Computed values

## bare (110)-oriented tungsten surface, surface W atom (bonded to 10 W, and to F of the adsorbate; 0.2 Å above the adsorbate-free surface's top heavy atom; one of 2 alike) beside reacted SF6 (split into FS (on W) and 5 × F (on W)), surface coverage 0.88 nm⁻²
RPBE ΔSCF on r²SCAN+rVV10 geometries results
remark: its lab check passed, but had no case like this; other products may be lower
W 4f7/2 XPS peak position on a Fermi-referenced binding-energy scale calibrated with one measured line: 31.76 eV
W 4f7/2 core-level shift with respect to the substrate line: 0.37 eV